Computed values

Calculations on the reaction O-H* + RuCp2 → O-Ru(C5H5)* + CpH (RuCp2 = bis(cyclopentadienyl)ruthenium) at a full inhibitor layer of acetic acid (bound by AcOH + OH* → C2H3O2* + H2O; 0.7 per nm²) on methylated amorphous SiO2 (a model of SiOCH), with 2.8 Si-CH3 and 1.4 OH per nm² (1.45 nm² cell) with r²SCAN+rVV10 (remark: one patch of a glass that a learned potential made; the slab may have a lower form) yield a d(H–C) of the reacting pair at the TS of 1.34 Å, a d(Ru–O) of the reacting pair at the TS of 2.12 Å, a d(O–H) of the reacting pair at the TS of 1.27 Å, a shortest reacting Ru–C bond distance in the transition-state structure, of 5 of 2.17 Å and a longest of the 5 reacting Ru–C distances at the transition state of 3.08 Å.